First-principles data

Formula & Space group & Method & Absorption of a small sphere in water (400 to 700 nm) [μm²/μm³] & Absorption of a small sphere in water (700 to 1350 nm) [μm²/μm³] \\
\hline
Pd8Sb & #139 & r²SCAN & 18 & 3.8 \\